r2SCAN gives the Si_Y–Ge_Y pair in cubic Y2O3 (space group No. 206) a metastable transition level above valence band (+2/+1) of 3.01 eV, a metastable transition level above valence band (+1/0) of 2.12 eV, a metastable transition level above valence band (0/-1) of 4.31 eV and a metastable transition level above valence band (-1/-2) of 4.04 eV.
r2SCAN+U gives the (010) surface plane of UNiSr2O6 (space group No. 14) (half a layer of O termination above half a layer of O and Sr) a moment within spheres of topmost atoms (Ni) of 1.59 μB.
r2SCAN with HSE06 band edges gives V_Mg in Mg2SiO4 (space group No. 227) a unpaired electrons (charge -1) of 1 and a unpaired electrons (charge -2) of 0.00.
r2SCAN gives the (101) surface plane of tetragonal PtS (S termination above 2 Pt) a surface energy of 0.93 J/m2.
DD-RSH-CAM predicts that Li on Ca's site in Ca2HfO4 (space group Pbam) has a transition level above valence band (+1/0) of 1.67 eV, a transition level below conduction band (+1/0) of 5.32 eV, a transition level above valence band (0/-1) of 1.93 eV and a transition level below conduction band (0/-1) of 5.07 eV.
r2SCAN gives the (001) surface of MoMn2P12 (space group C2/c) (ending in P over Mn) an outer atoms move out from slab middle (P) of -0.17 Å.
r2SCAN gives the (110) surface plane of PdMg2O4 (space group No. 65) (half a layer of Mg termination above 2 O) an outer atoms move out from slab middle (Mg) of -0.37 Å.
r2SCAN+U predicts that the (001) surface plane of NiAg2SrF6 (space group No. 14) (2 F termination above SrNi, from the bulk band edges) has an ionization potential of 5.83 eV.
r2SCAN predicts that the (10-10) surface plane of Ru3LaB2 (space group No. 191) (half a layer of LaRu termination above B) has a tensile surface stress averaged over directions of 1.2 N/m.
HSE06 gives Al_Mg in GaMgAgSe3 (space group No. 8) a transition level above valence band (+1/0) of 1.27 eV and a transition level below conduction band (+1/0) of 0.03 eV.
r2SCAN+U predicts that Mo2O3 (space group R-3c) has an energy above hull of 0.0 meV/atom and a density of 6.62 g/cm³.
r2SCAN with HSE06 band edges predicts that Sc vacancy in Sc2(CN2)3 (space group R-3c) (in equilibrium with the phases into which the crystal would decompose) has a formation energy with Fermi level at valence band top (charge +3) of 6.10 eV, a formation energy with Fermi level at valence band top (charge +2) of 6.36 eV, a formation energy with Fermi level at valence band top (charge +1) of 6.95 eV, a formation energy with Fermi level at valence band top (charge -1) of 8.62 eV, a formation energy with Fermi level at valence band top (charge -2) of 9.82 eV and a formation energy with Fermi level at valence band top (charge -3) of 11.81 eV.
HSE06 predicts that a random alloy of CuSc0.9Ga0.1O2 (space group R-3m) has a theoretical band gap with spin-orbit coupling of 3.59 eV, a theoretical least direct gap of 3.68 eV and a theoretical gap bowing of 0.27 eV.
r2SCAN+rVV10 with HSE06 band edges gives Nd at the In position in In2Ba4Te2Se5 (space group P4/mbm) (defect formation energy minimized over growth conditions) (remark: further charges may be stable) a formation energy with Fermi level in mid gap of 1.25 eV.
r2SCAN predicts that a statistically disordered mixed crystal of Be0.933V0.067Se (space group No. 216) has a volume of 17.7 Å³/atom.
r2SCAN predicts that Mn3YBa4O12 (space group No. 166) has a volume of 13.8 Å³/atom.
r2SCAN+rVV10 gives the (100) surface plane of NiC6N2H4Br2 (space group No. 26) (half a layer of Br termination above NiC6N2H4) an outer atoms move out from slab middle (Br) of 0.02 Å.
HSE06 gives the (10-10) surface plane of GaSrSbO (space group No. 186) (half a layer of Ga2O2 termination above SrSb, from the bulk band edges) an electron affinity of 2.22 eV.
r2SCAN gives the (111) surface plane of Heusler FeRu2Si (half a layer of Si termination above Ru) an outer atoms move out from slab middle (Si) of -0.28 Å.
r2SCAN+rVV10 with HSE06 band edges gives Te_Ga in AlGaTe3 (space group No. 9) a zero phonon line (electron capture at charge 0) of 0.79 eV, a relaxation energy (electron capture at charge 0) of 0.36 eV, a mean phonon energy (electron capture at charge 0) of 19 meV, a lower bound on the Huang Rhys factor (electron capture at charge 0) of 18.7, a classical barrier to nonradiative capture (electron capture at charge 0) of 0.13 eV and an emission peak if radiative (electron capture at charge 0) of 0.43 eV.
HSE06 predicts that the Ta_Sn–N_O pair in rutile SnO2 (space group No. 136) (remark: N_O–Ta_Sn(+6) may not be converged; the host may rearrange around N_O–Ta_Sn(+6); shallow levels aren't counted) has a highest stable charge of 6 e.
HSE06 gives Al on Ge's site in BaAg2GeSe4 (space group I222) a transition level above valence band (0/-1) of 0.04 eV and a transition level below conduction band (0/-1) of 0.89 eV.
r2SCAN gives the (010) surface plane of TiZr3Pb4O12 (space group No. 8) (half a layer of Pb2Zr2O2 termination above O, from the bulk band edges) an electron affinity of 1.73 eV.
HSE06 predicts that Sb_i in orthorhombic Sb2Se3 (space group No. 62) has a transition level above valence band (+3/+1) of 0.64 eV, a transition level below conduction band (+3/+1) of 0.81 eV, a transition level above valence band (+1/-1) of 1.11 eV and a transition level below conduction band (+1/-1) of 0.34 eV.